Simulation summary

| Compound | Space group | System | Method | Remark | Result |
|---|---|---|---|---|---|
| C in place of Si at the MoSi2(110) (tetragonal) / TaN(0001) (WC-type, Ta-terminated) coincidence interface | - | areal solute density 1/0.71 nm⁻², commensurate 4:9 surface cells, θ = 0.1°, ε(TaN) = 2.8%, 2.5% | RPBE | not checked against measurements; an idealized interface, with no sites tried inside the TaN; the solute relaxes over 1 Å off that site | E_seg,min (from a substitutional site in bulk MoSi2, negative if bound) -2.38 eV |
| tetragonal ordered In0.5Al0.5P | P-4m2 | nitrogen in an interstitial position | DD-RSH-CAM | a lower state may be missing; this method missed its lab check | highest thermodynamically stable charge state 1 e; lowest stable charge state q -1 e |